According to r2SCAN, triclinic PdRuF5 (No. 2) has a magnetisation of 0.36 T and a spin polarisation at Fermi level of -100 %.
According to r2SCAN, Ta4Sb (I4/m) has a unscreened plasma energy of free electrons of 3.11 eV, a least unscreened plasma energy over polarisations of 2.36 eV, a lowest plasmon of 20.91 eV, a sunlight absorbed by an opaque piece of 42 %, a daylight through a 10 nm film of 17 % and a width of hyperbolic range of 0.00 eV.
According to HSE06, trigonal In3SeBr7 (No. 156) has a computed least direct gap of 3.14 eV, a computed band gap with spin-orbit coupling of 2.96 eV and a computed least direct gap with spin-orbit coupling of 3.00 eV.
According to r2SCAN, orthorhombic SrCaAgAu (No. 38) has a width of hyperbolic range of 0.00 eV and a mean interband ε2 from 800 to 2500 nm of 26.